Computed values

WMoC (Pca21), (100) surface, 9.0 Å film | PBEsol | work function φ: 4.37 eV
Al3Pd7 (C2/m) | vdW-DF3-opt1 | N(E) within ~0.2 eV of E_F: 0.300 states/eV per atom